aqueous [Co(C6H4O2)2]²⁻ (distorted tetrahedral, quartet, ligand bound by 4 phenolic O; ligand, in any protonation state: catecholate) was studied in B3LYP-D4/C-PCM with no outer waters, where its bond length from Co to the ligand's phenolic O equals 1.987 Å.

A surface Zn atom (bonded to 3 O, and to Cl of the adsorbate; 1.7 Å below the adsorbate-free surface's top heavy atom) beside reacted SiCl4 (split into Cl3Si (on O and Zn) and Cl (on Ga)) on bare a-InGaZnO4 surface (adsorbed at a surface density of 0.86 × 10¹⁴ per cm²) was studied in HSE06 ΔSCF on r2SCAN+rVV10 geometries (remark: its lab check passed, but had no case like this; one small patch, and a learned potential made the glass; its calibration, in a metal, may not carry over; other products may be lower), where its BE(Zn 2p3/2) relative to E_vac of the surface prior to adsorption (single-line experimental calibration) equals 1027.78 eV.

Interstitial Mn in HfZrO4 in Pc (an ordered alloy, in the lowest form on its migration path) was studied in r2SCAN meta-GGA (remark: a rival form or path lies close; not checked against measurements), where its relaxation volume in charge state 0 equals 10.0 Å³.

The band of the antisymmetric deformation of SiH3 bonded to Si (2 modes per cell) at the reacting site after the step SiH4(g) → SiH3* + H* (at the two atoms of one dimer (bare Si and bare Si)) on clean Si0.5Ge0.5(001)-2×1 (supercell cross-section 2.5 nm²) was studied in GGA-PBEsol (remark: not checked against measurements; the product may have lower forms; rough, from few k-points), where its in-plane IR intensity per cell (x + y) equals 110 km/mol.

the Σ3 (111)[1-10] symmetric tilt grain boundary (coherent twin) in fcc Ag was studied in PBEsol + Landauer transport (remark: the same calculation in r2SCAN missed its lab check), where its Sharvin-corrected specific resistance equals 0.0145 fΩ m², its mean probability of electron backscattering at the interface equals 1.23 % and its ballistic Landauer conductance per unit area equals 0.8520 ×10¹⁵ S/m².

Within DFT-LDA, Li-substituted wurtzite Zn0.67Mg0.33O, 4.17% on cation sites, with 2.08% of O sites vacant to compensate (zero stress, one Zn30Mg16Li2O47 special quasirandom structure (SQS)) (remark: the same calculation in HSE06 missed its lab check) is found to have a theoretical bandgap energy (counting any defect levels) of 1.55 eV.

Within ωB97M-V//ωB97X-D3(BJ), the gas-phase dissociation SnCl2(NMe3)⁺ → SnCl(NMe3) + Cl⁺ (remark: not checked against measurements) is found to have a ΔE_diss(0 K) of 8.83 eV.

Within optB88-vdW//rev-vdW-DF2, the reaction Ta(HBr)(NH2)Br3* → Ta(NH2)Br3* + HBr* on N-terminated ε-TaN(10-11) (remark: the same calculation in rev-vdW-DF2 missed its lab check; no saddle was found on the path) is found to have an energy of the highest point on the proposed path relative to the adsorbed reactant of 0.07 eV.

Si–O bond cleavage in Si(OH)2F-OSi(OH)3 (a cluster model of SiO2) by HF together with H3O⁺ in aqueous solution (associative mechanism, 3 additional explicit waters, preformed etchant complex at 1 mol/L) was studied in ωB97M-V/SMD//B3LYP-D4 (remark: this method missed its lab check), where its free energy of the product complex with respect to the isolated reactants at 25 °C equals 17.4 kJ/mol.

Within harmonic transition-state theory on r2SCAN+rVV10//rev-vdW-DF2, the reaction SiH2OH* → SiHOH* + H* on Mo(110) (remark: the same calculation in rev-vdW-DF2 missed its lab check on barriers) is found to have a log10 of the forward rate constant in s⁻¹ at 200 °C of 12.9, a log10 of the forward rate constant in s⁻¹ at 300 °C of 13.0, a log10 of the forward rate constant in s⁻¹ at 400 °C of 13.1 and a log10 kb (s⁻¹ per site, unit coverages) at 300 °C of 8.4.

Within r2SCAN meta-GGA, an O atom (bonded to 3 In and 1 Ga; 2.60 Å from the defect) at an O vacancy (charge 0; the missing O was bonded to 2 In and 2 Ga; nearest metals In at 2.1 Å, In at 2.1 Å, Ga at 2.1 Å, Ga at 2.4 Å and In at 3.5 Å) in amorphous In-Ga-Zn oxide (In:Ga:Zn = 3:2:1) (remark: not checked against measurements; a learned potential made the glass; with the core hole its sign may differ) is found to have an initial-state O 1s core-level binding energy shift relative to the O average in the defect-free film of 0.26 eV and an initial-state chemical shift of the O 1s XPS binding energy from the same atom's defect-free value of 0.18 eV.

A Si atom (bonded to H and 3 Cl, and to Ir of the surface) of intact adsorbed SiHCl3 on pristine Ir(111) (adsorbed at a surface density of 0.98 × 10¹⁴ per cm²) was studied in r2SCAN on r2SCAN+rVV10 geometries (remark: partly dissociated, with a bond stretched by over 18%; at best metastable, as a reacted form is lower), where its atoms-in-molecules (AIM) charge on Si in the ground state equals 2.24 e, its final-state Bader charge of Si, including the core-hole charge equals 1.25 e and its increase in the adsorbate's Bader electron population with the core hole (an overestimate of the charge transfer) equals 1.23.

Within HSE06//r2SCAN+rVV10, H-adsorbed InP(110) (θ = 1.4 H/nm², initially adsorbate-free surface) (1.47 nm^2 surface supercell) (remark: r2SCAN+rVV10 missed its lab check on level shifts) is found to have a change in vacuum level on surface modification, aligned to the potential in the slab interior of -0.26 eV.

The etch step (*O)2SiF2 + HF(g) + HF(g) → (*O)SiF3 + *OH + HF(g) (HF breaking the Si-O back bond, with a second HF as the proton's relay; once the site has reacted with 1 HF) on F/α-cristobalite SiO2(101) at a coverage of 4.9 nm⁻² (supercell cross-section 1.63 nm²) was studied in HSE06-D3(BJ)//r2SCAN+rVV10, where its theoretical electronic band gap of the thin slab prior to the step, with surface states included equals 8.18 eV, its position of the slab's highest filled level prior to reaction, with the vacuum level set to zero equals -10.2 eV, its vacuum-referenced lowest unoccupied eigenvalue of the slab prior to the step equals -2.02 eV, its theoretical gap between the highest occupied and lowest unoccupied levels of the thin slab at the TS, including surface states equals 8.01 eV, its theoretical Eg (thin slab with surface states, after the step, any gaseous product desorbed) equals 8.07 eV and its highest occupied orbital energy ε_HOMO of the slab relative to E_vac (post-step, any volatile product removed) equals -10.07 eV.

Within GGA-PBEsol, a single Ag atom adsorbed on Cu(100) (remark: the same calculation in r2SCAN+rVV10 missed its lab check on metal adatoms) is found to have an atomic adsorption energy with respect to the isolated atom (negative means binding) of -2.765 eV.

gaseous Sr(O2CH)2 (name: bis(formato)strontium) was studied in ωB97X-D3(BJ), where its ZPVE equals 1.255 eV.

Within rev-vdW-DF2//PBE0-D3(BJ), the gas-phase reaction Al(EtCp)(CH3)2 → Al(EtCp)(CH3) + CH3 (remark: not checked against measurements) is found to have a ΔHr(T = 298 K) of 304.5 kJ/mol.

The reaction N2(g) → N2* (addition to dangling bonds; one N atom bonds to each site) at two top atoms that surface each other across a trough (bare Si and bare C) on otherwise H-covered 4H-SiC(11-20) (1.07 nm² cell) was studied in r2SCAN+rVV10 (remark: not checked against measurements), where its reaction energy relative to the separated reactants equals -0.58 eV.

Within r2SCAN+rVV10, the etch step (*Ge)2(*GeH)GeF + H2O(g) → (*Ge)(*GeH)GeF(OH) + *GeH (H2O breaking the Ge-Ge back bond) on (100) germanium with a 2×1 dimer reconstruction and every dimer atom singly H-terminated (supercell cross-section 1.28 nm²) (remark: not checked against measurements) is found to have a binding energy of the reactant to the surface (negative if bound) of -0.46 eV and a reaction energy from separated reactants to product of 0.29 eV.

Cu_In in bixbyite In2O3 in No. 206 (indium site having 6 oxygen neighbours, mean distance 2.19 Å, excess of spin-up over spin-down worth 2 μB at charge 0 and 1 μB at charge -1, charge 0 relaxed to a metastable form) was studied in r2SCAN meta-GGA (remark: such values missed their lab check), where its lattice relaxation energy in charge state 0, starting from the relaxed structure of charge state -1 equals 0.77 eV, its dimensionless Huang–Rhys coupling constant S for the defect relaxing in charge state 0 from its charge -1 geometry equals 19, its accepting-mode phonon energy ħΩ for charge state 0, along the 0/-1 configuration coordinate equals 33 meV, its lattice relaxation energy in charge state -1, starting from the relaxed structure of charge state 0 equals 0.82 eV, its dimensionless Huang–Rhys coupling constant S for the defect relaxing in charge state -1 from its charge 0 geometry equals 23 and its accepting-mode phonon energy ħΩ for charge state -1, along the 0/-1 configuration coordinate equals 30 meV.

Cd_Hf in baddeleyite-type HfO2 was studied in r2SCAN with HSE06 band edges (remark: a further charge may be stable), where its highest thermodynamically stable charge state equals 0.00 e and its q_min (lowest stable charge state) equals -2 e.

gaseous HCl (name: hydrogen chloride) was studied in CCSD(T)//ωB97X-D3(BJ), where its vertical ionization potential equals 12.70 eV.

Within r2SCAN+rVV10, one Au atom on free-standing monolayer 1H-MoSe2 with two Se vacancies, one in each face and as close as they can be (where it lands) (remark: this method missed its lab check) is found to have a magnitude of z relative to the sheet midplane of 2.12 angstrom.

the fifth transition state in the aqueous cleavage of the Si-N bond of Si(NHSiH3)2F-NHSiH3 (a cluster model of silicon nitride) by water (helped by H2SO4) (3 further explicit waters, etchant at 1 mol/L, its parts already together, associative path; at this point: Si-O breaks) was studied in ωB97M-V/SMD//B3LYP-D4, where its Wiberg index of the scissile Si–N bond to the leaving group equals 0.70, its IAO partial charge of the central Si equals 1.79 e and its IAO charge q(N) of the leaving atom equals -1.20 e.

the gas-phase reaction Ge(NMe2)2(OH)2 → Ge(NMe2)(OH)2 + NMe2 was studied in PBE0-D3(BJ) (remark: not checked against measurements), where its bond strength as the dissociation enthalpy at T = 298 K equals 287.0 kJ/mol and its molar reaction entropy Δ_rS_m at 298 K and 1 bar equals 197 J/(mol K).

Within rev-vdW-DF2, RhCl(CO) on Rh(111) with 7.9 preadsorbed O atoms per nm² (cell cross-section 1.01 nm^2) (remark: the layer rearranges into a higher form than its reference, and a lower one may exist; the search may have missed a lower arrangement of the layer) is found to have a shortest Rh-Rh bond length at the adsorbate/surface interface of 2.54 angstrom, a nearest surface Rh distance from adsorbate C of 2.11 angstrom, a nearest surface Rh distance from adsorbate Cl of 2.41 angstrom, a Rh-C bond length of the adsorbed species of 1.93 angstrom, a C-O bond length of the adsorbed species of 1.17 angstrom and a Rh-Cl bond length of the adsorbed species of 2.37 angstrom.

Within r2SCAN-D4//PBE0-D3(BJ), the gas-phase reaction InMe2(NEt2) → InHMe2 + EtN=CHMe (remark: not checked against measurements) is found to have an enthalpy of activation, ΔH‡, at T = 298 K for one step of 106.3 kJ/mol.

Within B2GP-PLYP-D3(BJ)//ωB97X-D3(BJ), the dissociation of an isolated MoCl2Br3 molecule into MoClBr3 and Cl⁻ upon capture of a free electron (remark: not checked against measurements) is found to have a thermochemical threshold at 0 K of -1.47 eV.

Within HSE06 hybrid DFT, a-In-Ga-Zn-O (In:Ga:Zn = 10:1:1) containing an F_i defect (site of a threefold-coordinated fluoride anion at charge -1, F bound to Zn at 2.05 Å and In at 2.33 and 2.35 Å, EF at the bottom of the conduction band, with respect to ½F2) (remark: a learned potential made the glass; not checked against measurements; one site in one model) is found to have a formation energy in charge state -1 of -2.57 eV.

Within r2SCAN+rVV10//rev-vdW-DF2, Hf/N-terminated HfN(100) with adsorbed CH3CCH (remark: the same calculation in rev-vdW-DF2 missed its lab check on binding energies; the program warned about an electronic state) is found to have a harmonic ΔG_ads at 200 °C, 10 Pa of -0.88 eV, a harmonic ΔG_ads at 300 °C, 10 Pa of -0.63 eV and a harmonic ΔG_ads at 400 °C, 10 Pa of -0.38 eV.

Within r2SCAN meta-GGA, Pt in No. 225 (fully relaxed (111)[11-2] shear deformation) (remark: a lower, probably false magnetic state was set aside; run without spin, though a magnetic state lies lower at the highest stress) is found to have a strain normal to the shear plane at 7% shear strain of 1.5 % and a strain normal to the shear plane at 10.5% shear strain of 2.3 %.

Within r2SCAN meta-GGA, the (110) antiphase boundary in SZn in No. 216 (laterally shifted from the ideal geometry, n = 2×10²⁰ cm⁻³) (remark: not checked against measurements) is found to have a fault energy per unit area of 2472 mJ/m².